First-principles data

Q: What does r2SCAN+rVV10 give for an Au interstitial in BiSbTe3 (P2/m) (alloy with an ordered atomic arrangement)?
A: The distance from the Au atom to its nearest neighbour, Te (charge +1) is 2.61 Å.